First-principles data

- Cs2NpI6 (space group Fm-3m): MS-PBEl total magnetic moment per atom 0.33 Bohr magnetons per atom
- Ba2Cu2Cr2TeS5 (space group Pm): PBEsol+SOC total magnetic moment per atom 0.50 Bohr magnetons per atom
- Ti2CoVSi2 (space group R3m): MN15-L total magnetic moment per atom 0.30 Bohr magnetons per atom
- Mg4TiAg5 (space group P4/mmm): LAK total magnetic moment per atom 0.11 Bohr magnetons per atom
- B1 neptunium monoselenide: DFT (PBEsol) total magnetic moment per atom 2.05 Bohr magnetons per atom
- Co3PtNi2 (space group P2/m), +0.75% uniaxial strain along [010]: HSE06 hybrid DFT total magnetic moment per atom 1.36 Bohr magnetons per atom
- Ag3Rh3Co6Al4 (space group Cm): DFT (PBEsol) total magnetic moment per atom 0.59 Bohr magnetons per atom
- SmCoSi (space group P4/nmm), at 9 GPa: DFT (PBEsol) total magnetic moment per atom 1.97 Bohr magnetons per atom
- FeIr6Cu (space group P4/mmm), uniaxial [110] strain of -2.4%: DFT (PBEsol) total magnetic moment per atom 0.34 Bohr magnetons per atom
- L12 FePd3, ferromagnetic: r2SCAN+SOC total magnetic moment per atom 1.10 Bohr magnetons per atom; vs measured: FePd3 (Cu3Au type (L1_2), Pm-3m): saturation moment per atom = 0.975 μB
- paramontroseite vanadium dioxide (space group Pnma), uniaxial [001] strain of -1%: DFT-LDA total magnetic moment per atom 0.33 Bohr magnetons per atom
- Ta3Nb4Fe (space group P4/mmm), spins ferromagnetic: r2SCAN meta-GGA total magnetic moment per atom 0.10 Bohr magnetons per atom
- PuGe (space group Pnma), +1.5% (100) biaxial strain: rVV10 total magnetic moment per atom 2.92 Bohr magnetons per atom
- CrHfF6 (space group I4/mmm): CAM-B3LYP total magnetic moment per atom 0.50 Bohr magnetons per atom
- Zr4CrN5 (space group R-3m), +2.4% uniaxial strain along [0001]: r2SCAN meta-GGA total magnetic moment per atom 0.22 Bohr magnetons per atom
- Ag2MoBr6 (space group R-3), ε = +1% along [11-20], all other strain components zero: r2SCAN+rVV10 total magnetic moment per atom 0.22 Bohr magnetons per atom
- LiMnIrO6 (space group P-31m): v2-sregTM total magnetic moment per atom 0.22 Bohr magnetons per atom
- Fe2IrRh3Pt3 (space group Cm), +0.5% (010) biaxial strain: HSE06 hybrid DFT (remark: not the ground state) total magnetic moment per atom 1.13 Bohr magnetons per atom
- MgCoFe2B (space group P4/mmm): vdW-DF total magnetic moment per atom 0.82 Bohr magnetons per atom
- PdRuF6 (space group P3): DFT (PBEsol) total magnetic moment per atom 0.11 Bohr magnetons per atom
- VSi2C3 (space group Cm): r2SCAN+rVV10 total magnetic moment per atom 0.17 Bohr magnetons per atom
- Sc2Fe17 (space group R-3m): HSE06 hybrid DFT total magnetic moment per atom 2.29 Bohr magnetons per atom
- MnAl2TiO6 (space group R3), -1% biaxial strain in the (0001) plane: DFT (PBEsol) (remark: not the ground state) total magnetic moment per atom 0.50 Bohr magnetons per atom
- FeNi9Zn2 (space group P4/mmm), -2% biaxial strain in the (001) plane: r2SCAN meta-GGA total magnetic moment per atom 0.64 Bohr magnetons per atom
- YCrNi6 (space group P4/mmm): DFT (PBEsol) total magnetic moment per atom 0.18 Bohr magnetons per atom
- iron (space group Fm-3m), applied [001]–[110] shear of +1.2%: r2SCAN-L total magnetic moment per atom 1.02 Bohr magnetons per atom; vs measured: unstrained Fe (bcc, Im-3m): saturation moment per atom = 2.219 μB (extrapolated to 0 K)
- Mn2SeTe (space group Pmmn), +2% (001) biaxial strain: r2SCAN meta-GGA (remark: not the ground state) total magnetic moment per atom 2.50 Bohr magnetons per atom
- TiRhCoGa (space group I-4m2): HISS total magnetic moment per atom 0.00 Bohr magnetons per atom
- manganese(II) selenide (space group P-3m1), -1% (0001) biaxial strain: LDA (VWN) total magnetic moment per atom 0.00 Bohr magnetons per atom
- CaCrCoC2 (space group I-4m2), parallel spins: r2SCAN-L (remark: doubtful) total magnetic moment per atom 0.21 Bohr magnetons per atom
- CrAu3 (space group Pm-3m), -2% (001) biaxial strain: DFT-LDA total magnetic moment per atom 1.10 Bohr magnetons per atom
- paramelaconite (Cu4O3), -2.4% (110) biaxial strain: r2SCAN meta-GGA total magnetic moment per atom 0.28 Bohr magnetons per atom